{"compound": "CrRhGa", "space_group": "P3m1", "method": "MS2", "remark": "doubtful: it includes the strain energy of another functional's geometry", "ΔH_f [eV per atom]": -0.3}
{"compound": "tetragonal copper tin antimonide (Cu3Sn2Sb)", "space_group": "P4/mmm, #123", "method": "DFT-LDA", "remark": "doubtful: it includes the strain energy of another functional's geometry", "ΔH_f [eV per atom]": 0.3}
{"compound": "monoclinic yttrium aluminum chloride (YAlCl6)", "space_group": "C2, #5", "method": "r2SCAN+D3(BJ)", "ΔH_f [eV per atom]": -2.2}
{"compound": "orthorhombic intermetallic Pd3Pt3NiSn", "space_group": "Amm2, #38", "method": "SevenNet-l3i5 (machine-learned potential)", "ΔH_f [eV per atom]": -0.3}
{"compound": "rhombohedral Sr2MgAsPO8", "space_group": "R3m, #160", "method": "MACE-MPA-0 (machine-learned potential)", "ΔH_f [eV per atom]": -2.5}
{"compound": "orthorhombic magnesium lanthanum oxide (MgLa2O4)", "space_group": "Cmce, #64", "method": "MACE-MPA-0 (machine-learned potential)", "ΔH_f [eV per atom]": -3.3}
{"compound": "monoclinic CdGa4Sb4Se", "space_group": "Cm, #8", "method": "SevenNet-0 (machine-learned potential)", "ΔH_f [eV per atom]": -0.2}
{"compound": "monoclinic intermetallic Fe3CoNi2", "space_group": "C2/m, #12", "method": "SevenNet-0 (machine-learned potential)", "ΔH_f [eV per atom]": 0.0}